* Ti–Ga<sub>2</sub>AsSb(001) interface: DFT (r2SCAN) interface energy -0.770 J/m²
* I4/mmm WSi2(001) on I4/mmm SrO2(001): r2SCAN+rVV10 shortest distance across 1.54 Å, interface dipole -0.497 eV
* P63/mmc MgMoN2(0001) on Pnnm OsP2(001): r2SCAN+rVV10 work of separation 2.32 J/m², shortest distance across 1.76 Å, interface dipole -1.64 eV
* bcc V(110)/Pu2C3-type Y<sub>2</sub>C<sub>3</sub>(110) stack: r2SCAN+rVV10 work of separation 3.87 J/m², shortest distance across 1.95 Å, contact potential 2.37 eV
* LiTiAl<sub>6</sub> (space group #123): r2SCAN+rVV10 work of adhesion to Cu(001) by r2SCAN+rVV10 3.28 J/m², wetting ratio with Cu(001) by r2SCAN+rVV10 0.802
* cubic VN(100)/hexagonal WC(10-10) stack, lattice match 2: r2SCAN+rVV10 work of separation 2.64 J/m², shortest distance across 1.97 Å, contact potential -1.69 eV
* Sn(100) on SnO<sub>2</sub>(100) (rutile structure): r2SCAN+rVV10 with HSE06 band edges electron barrier -0.761 eV
* trigonal La<sub>2</sub>O<sub>2</sub>Se(0001)/orthorhombic Ta<sub>3</sub>N<sub>5</sub>(001), lattice match 2: r2SCAN+rVV10 with HSE06 band edges valence offset (film less substrate) -0.125 eV, conduction offset (film less substrate) 0.901 eV